1. two-atom system of uncharged S and Lu in free space, lowest state found, referenced to the free atoms: scalar-relativistic r2SCAN (remark: not checked against measurements) interaction energy ΔE_int at 0.25 Å 10557.1 eV, interaction energy ΔE_int at 0.3 Å 6697.2 eV, interaction energy ΔE_int at 0.35 Å 4470.9 eV, interaction energy ΔE_int at 0.4 Å 3100.7 eV, interaction energy ΔE_int at 0.45 Å 2199.1 eV, interaction energy ΔE_int at 0.5 Å 1578.9 eV